{"formula": "missing O atom with S added, near the boundary of amorphous Al2O3 on amorphous InGaZnO4", "case": "depth in a-InGaZnO4 = 0.7 Å, relative to interface 2", "xc": "DFT-HSE06", "remark": "one site in one model; a lower structure may be missing; includes a wider rearrangement of the stack; an unsure charge correction; not checked against measurements", "passivation reaction energy (negative if exothermic) exchanging atoms with orthorhombic S8 (Fermi level at mid-gap of amorphous InGaZnO4) [eV]": -1.02, "ΔE_rxn for passivation from H2S releasing H2 (exothermic negative), at mid-gap E_F of amorphous InGaZnO4 [eV]": -0.59}
{"formula": "V_O with added S near the a-SiO2/a-InGaZnO4 interface (model 2)", "case": "depth in a-SiO2 = 0.4 Å, relative to interface 1", "xc": "DFT-HSE06", "remark": "one site in one model; includes a wider rearrangement of the stack; not checked against measurements", "passivation reaction energy (negative if exothermic) exchanging atoms with orthorhombic S8 (Fermi level at mid-gap of amorphous InGaZnO4) [eV]": -0.89, "ΔE_rxn for passivation from H2S releasing H2 (exothermic negative), at mid-gap E_F of amorphous InGaZnO4 [eV]": -0.47}
{"formula": "Si4O5N2 on Si(001)", "case": "Si dangling bond (backed by three Si, a centre of the Pb family) with added S near the interface, 0.9 Å into the Si from interface 1", "xc": "HISS", "remark": "one site in one model; the site was built around H, so may be tight; a lower structure may be missing; the passivant also bonds to other atoms; includes a wider rearrangement of the stack; not checked against measurements", "passivation reaction energy (negative if exothermic) exchanging atoms with orthorhombic S8 (Fermi level at mid-gap of Si) [eV]": -0.82, "passivation reaction energy (negative if exothermic) from H2S, releasing H2 (Fermi level at mid-gap of Si) [eV]": -0.33}
{"formula": "missing O atom with S added, near the boundary of amorphous HfO2 on amorphous InGaZn4O7", "case": "depth in a-HfO2 = 0.2 Å, relative to interface 1", "xc": "DFT-HSE06", "remark": "one site in one model; the defect moves or rebonds away from this site; a lower structure may be missing; includes a wider rearrangement of the stack; not checked against measurements", "passivation reaction energy (negative if exothermic) exchanging atoms with orthorhombic S8 (Fermi level at mid-gap of amorphous InGaZn4O7) [eV]": -0.45, "ΔE_rxn for passivation from H2S releasing H2 (exothermic negative), at mid-gap E_F of amorphous InGaZn4O7 [eV]": -0.03}
{"formula": "missing O atom with S added, near the boundary of amorphous HfO2 on amorphous In2O3", "case": "depth in a-HfO2 = 1.0 Å, relative to interface 1", "xc": "HISS", "remark": "one site in one model; a lower structure may be missing; not checked against measurements", "passivation reaction energy (negative if exothermic) exchanging atoms with orthorhombic S8 (Fermi level at mid-gap of amorphous In2O3) [eV]": -0.31, "ΔE_rxn for passivation from H2S releasing H2 (exothermic negative), at mid-gap E_F of amorphous In2O3 [eV]": 0.18}
{"formula": "missing O atom with S added, near the boundary of amorphous Al2O3 on amorphous InGa3Zn2O8", "case": "depth in a-InGa3Zn2O8 = 0.3 Å, relative to interface 1", "xc": "HISS", "remark": "one site in one model; includes a wider rearrangement of the stack; a lower structure may be missing; an unsure charge correction; not checked against measurements", "passivation reaction energy (negative if exothermic) exchanging atoms with orthorhombic S8 (Fermi level at mid-gap of amorphous InGa3Zn2O8) [eV]": 0.00, "ΔE_rxn for passivation from H2S releasing H2 (exothermic negative), at mid-gap E_F of amorphous InGa3Zn2O8 [eV]": 0.50}